| crystal | symmetry | system | theory | density of states within about 0.4 eV of the Fermi level [states/eV per atom] |
|---|---|---|---|---|
| B₂V₃ | P4/mbm, No. 127 | substitutional Br on the B site, 1 in every 12 substituted | HSE12s | 0.254 |